Computed values

formula, symmetry, theory, remark, result, experimental value
CuMn3Br8, C2/m, r2SCAN+U+rVV10, -, maximum local moment m_max 4.54 μ_B; saturation magnetic polarisation J_s 0.00 T; energy of the lowest non-ferromagnetic order relative to the ferromagnetic state -7 meV per magnetic atom, -
MoPt, P4/mmm, DFT (r2SCAN), -, maximum local moment m_max 0.56 μ_B; saturation magnetic polarisation J_s 0.00 T; absolute spin polarisation at the Fermi level 0.00 %; energy of the lowest non-ferromagnetic order relative to the ferromagnetic state -10 meV per magnetic atom, -
Nb4H3Se2S6, P6_3/mmc, r2SCAN+rVV10, the magnetic order is undecided, maximum local moment m_max 0.09 μ_B; saturation magnetic polarisation J_s 0.04 T; absolute spin polarisation at the Fermi level 66 %, -
τ-manganese aluminum, -, DFT (r2SCAN), -, maximum local moment m_max 3.16 μ_B; saturation magnetic polarisation J_s 0.00 T; absolute spin polarisation at the Fermi level 0.00 %; energy of the lowest non-ferromagnetic order relative to the ferromagnetic state -47 meV per magnetic atom, "MnAl (L1_0, P4/mmm): saturation magnetisation 0.704 T (298 K); MnAl (τ, P4/mmm): ordered moment 1.94 μB (for Mn)"